Computed values

| Formula | Symmetry | System | Theory | Remark | Result |
|---|---|---|---|---|---|
| a-InGaZnO (In:Ga:Zn = 5:1:6) | - | O atom (neighbours Zn at 1.90 Å (which has 4 O), Zn at 1.90 Å (4 O), Zn at 2.00 Å (4 O), Zn at 2.05 Å (4 O)), melt-quench model no. 6, without defects | r²SCAN ΔSCF | not checked against measurements; a learned potential made the glass | core-level O 1s binding-energy shift (relative to its element's mean in the defect-free film) 0.08 eV |
| interstitial Zn near the a-HfO2/a-In3GaZn2O8 interface | - | 2.7 Å into the amorphous In3GaZn2O8 from interface 2, bonded to 4 O at charge +2, Fermi level at the VBM of amorphous In3GaZn2O8, against hcp Zn | r2SCAN meta-GGA | one site in one model; not checked against measurements | formation energy (charge +2) -3.31 eV |
| β-Si3N4(0001) with 6.0 NH2 and 6.0 NH per nm² | - | etch step (*N)2(*NH)SiF + HF(g) → (*N)(*NH)SiF2 + *NH (HF breaking the Si-N back bond (to *N)), 1.50 nm² cell | ωB97M-V//r²SCAN+rVV10 with a CCSD(T) cluster correction | not checked against measurements | adsorption energy before reaction (negative if bound) -0.64 eV; reaction energy (from the separated reactants to the product) 0.14 eV |
| gaseous NiF(iPr-amd) | - | name: (N,N'-diisopropylacetamidinato)fluoronickel | PBE0-D3(BJ)//ωB97X-D3(BJ) | the singlet is spin-contaminated, so the true gap may differ much | electronic energy of the singlet relative to the triplet 0.37 eV |
| bare Rh(111) | - | band of the up-and-down vibration of H bonded to three Rh (one mode per cell) at the reacting site before the step F* + H* → HF (earlier: HF dissociates at a bond to H), 1.0 nm² cell | rev-vdW-DF2 | not checked against measurements | infrared intensity (per cell, field normal to the surface) 0.1 km/mol |
| (0001)-cut slab of B4 (wurtzite, P63mc) AlN with 7 cationic layers and vacuum on both sides | - | 2×2 supercell, 3 × (OH⁻ on the +P face, H⁺ on the −P face), 1 Y_Al per 33 Å² cell in the outermost +P cation layer | one-shot HSE06 on r²SCAN+rVV10 orbitals and geometries | not checked against measurements; includes a lasting rearrangement of the host; sensitive to the arrangement of H; the k-mesh can miss a band edge | ionisation energy (polarization's positive face) 5.90 eV; ionisation energy (polarization's negative face) 4.16 eV; electron affinity (polarization's positive face) 2.56 eV; electron affinity (polarization's negative face) 0.82 eV; theoretical band gap (counting any surface states) 3.3 eV |
| InGaZnO4 in a low-density amorphous state at 5.24 g/cm³ | - | O vacancy holding one H (charge 0; as H on metal; the missing O was bonded to 1 Ga and 2 Zn; nearest metals Ga at 1.7 Å, Zn at 1.8 Å, Zn at 1.8 Å, In at 3.1 Å and Zn at 3.5 Å) | HSE06 hybrid DFT | not checked against measurements; a learned potential made the glass; it may ionize in a larger cell | energy relative to the mean of the two neighbouring charge states (positive if this form is never stable) 1.33 eV |
| a-InGaZnO (In:Ga:Zn = 1:4:1) | - | Ga atom (neighbours O at 1.81, 1.85, 1.86 and 1.89 Å; nearest metal In at 2.94 Å; 2.14 Å from the defect) at an O vacancy (charge +2; the missing O was bonded to 2 Ga and 1 Zn; nearest metals Ga at 2.1 Å, Ga at 2.4 Å, Ga at 2.8 Å, Ga at 3.0 Å and Zn at 3.2 Å) | r2SCAN meta-GGA | such values missed their lab check; a learned potential made the glass | quadrupole coupling C_Q of ⁷¹Ga 5.3 MHz; field-gradient asymmetry η 0.16 |
| bare Cu2O(111) | - | reaction ZnEt2 → ZnEt* + Et* (dissociative adsorption), periodic cell with a 1.24 nm² cross section | r²SCAN+rVV10 | not checked against measurements; the reference surface relaxed to a lower form | reaction energy (from the separated reactants to the product) -1.56 eV; reaction energy (from the separated reactants to the product, at the best site found) -1.84 eV |
| dissociation of adsorbed CoI into adsorbed Co and I on Co(0001) | - | - | harmonic transition-state theory on r²SCAN+rVV10//rev-vdW-DF2 | the same calculation in rev-vdW-DF2 missed its lab check on barriers | log10 of the forward rate constant in s⁻¹ (200 °C) 10.6; log10 of the forward rate constant in s⁻¹ (300 °C) 10.9; log10 of the forward rate constant in s⁻¹ (400 °C) 11.1; log10 of the backward rate constant in s⁻¹ (300 °C, per site at unit coverages) 10.1 |
| clean Pt(111) | - | ordered monolayer of the carboxylic acid C19H38O2 (R-COOH → RCOO* + ½ H2, R = octadecyl), packing density 5 molecules/nm², 1 per supercell | BEEF-vdW on rev-vdW-DF2 geometries | not checked against measurements | reaction energy per molecule (from the uncoated surface and the gas, negative if favourable) -0.85 eV; work function of the uncoated surface 5.92 eV |
| Ti2AlC | P63/mmc | Ni on Ti's site | optB86b-vdW on r²SCAN geometries | not checked against measurements | solution energy (against bulk Ni and bulk Ti) 2.45 eV |
| gaseous Zr(OtBu)2 | - | name: bis(tert-butoxo)zirconium | G0W0@ωB97X-D3(BJ)//ωB97X-D3(BJ) | not checked against measurements; spin-contaminated | binding energy of occupied level 13 (counted from the highest, with levels of like energy grouped) 22.5 eV; binding energy of occupied level 14 (counted from the highest, with levels of like energy grouped) 24.7 eV; binding energy of occupied level 15 (counted from the highest, with levels of like energy grouped) 29.7 eV; binding energy of occupied level 16 (counted from the highest, with levels of like energy grouped) 36.5 eV; binding energy of occupied level 17 (counted from the highest, with levels of like energy grouped) 37.0 eV |
| the first intermediate in the aqueous cleavage of the Ge-Si bond of Ge(SiH3)(OH)2-SiH3 (a cluster model of SiGe) by HF | - | 6 further explicit waters, etchant at 1 mol/L, associative path; at this point: adduct | B3LYP-D4/C-PCM | - | Ge-Si distance (bond to the leaving group) 2.384 Å; Ge-F distance (new bond) 2.337 Å; angle between the new bond and the bond to the leaving group 75 degrees |
| Mo3Si | Pm-3n | point defect Zn_{Mo} | optB86b-vdW on r²SCAN geometries | not checked against measurements | solution energy (against bulk Zn and bulk Mo) 1.89 eV |
| heavily zinc-doped AlAs (F-43m, 1.4×10²¹ dopant atoms/cm³ on 6.25% of the aluminum sites) | - | periodic neutral impurities, r2SCAN lattice of the undoped host, spin-orbit coupling neglected | HSE06 on r²SCAN geometries | this method missed its lab check | optical effective mass of the holes 0.541 m_e; unscreened plasma energy 1.86 eV |
| amorphous HfO2 slab bearing 6.7 OH per square nanometer of surface | - | band of the bend of OH bonded to two Hf (the highest in wavenumber of 4 such; one mode per cell) at the reacting site after the step O-H* + MoO2Cl2 → O-MoO2Cl* + HCl, lateral cell size 1.2 nm² | DFT (PBEsol) | not checked against measurements; one small patch, and a learned potential made the glass; the product may have lower forms | infrared intensity (per cell, field normal to the surface) 14 km/mol |
| a-InGaZnO (In:Ga:Zn = 3:2:1) | - | Ga atom (bonded to 4 O; 2.39 Å from the defect) at interstitial H (charge +1; as a hydroxyl; nearest metals Ga at 2.4 Å, Zn at 2.5 Å, Ga at 2.8 Å, Zn at 2.9 Å and Ga at 3.1 Å) | r2SCAN meta-GGA | not checked against measurements; a learned potential made the glass; without the cell's charged background, about 0.2 eV higher per unit of positive charge; with the core hole its sign may differ | initial-state Ga 1s binding-energy shift (relative to its element's mean in the defect-free film) -0.02 eV; initial-state Ga 1s binding-energy shift (relative to the same atom without the defect) 0.22 eV |
| amorphous Ga-Zn oxide (Ga:Zn = 5:1) | - | Ga atom (bonded to 4 O; 3.22 Å from the defect) at interstitial H (charge -1; as H on metal; nearest metals Ga at 1.6 Å, Ga at 2.7 Å, Ga at 3.2 Å, Ga at 3.2 Å and Zn at 3.4 Å) | r2SCAN meta-GGA | not checked against measurements; a learned potential made the glass; usually not the lowest form at this charge; includes a lasting rearrangement of the glass; without the cell's charged background, about 0.2 eV higher per unit of positive charge; with the core hole its sign may differ | initial-state Ga 1s binding-energy shift (relative to its element's mean in the defect-free film) 0.15 eV; initial-state Ga 1s binding-energy shift (relative to the same atom without the defect) -0.01 eV |
| cristobalite-like GeSe2 | I-42d | point defect N_{Se} | HSE06 hybrid DFT | a further charge may be stable; a lower state may be missing; a charge may not be stable; not checked against measurements | highest stable charge 1 e |
| orthorhombic Pca2_1 Hf0.5Zr0.5O2 with Ga and Sc on 3.12% and 3.12% of the cation sites and compensating V_O on 1.56% of the O sites | - | zero pressure, one Hf15Zr15GaScO63 SQS | r²SCAN+rVV10 | not checked against measurements | mean optical permittivity 4.85 |
| ScAl7N8 | Cm | vanadium incorporated on the Al sublattice, chemically ordered alloy, 2a site, 4 N neighbors, mean bond length 1.91 Å | r2SCAN meta-GGA | - | local moment on the V atom (charge 0, in its PAW sphere) 1.79 μB; local moment on the V atom (charge -1, in its PAW sphere) 2.29 μB; local moment on the V atom (charge -2, in its PAW sphere) 2.58 μB |
| the reaction Ni(CH2CHCH2)* → Ni* + CH2CHCH2* on Al-terminated Ni2Al3(10-11) | - | - | optB88-vdW//rev-vdW-DF2 | this method puts whole depositions too far uphill | reaction energy (each species adsorbed separately) -0.05 eV |
| reaction Al(C2H5)3* → Al(C2H5)2* + C2H5* on Al/Ni-terminated NiAl(110) precovered with 2.4 dmap per nm² | - | 1.64 nm² cell, dmap: 1-dimethylamino-2-propoxide | harmonic transition-state theory on rev-vdW-DF2 | this method missed its lab check on clean surfaces' barriers; the layer has a lower arrangement that the search missed; the saddle has no imaginary mode on a rigid slab; any barrier to entering the layer is left out; may be too fast, as any rise to the separated fragments isn't counted | log10 of the reaction probability per collision from the gas (300 °C, if the layer doesn't block it) -10.5 |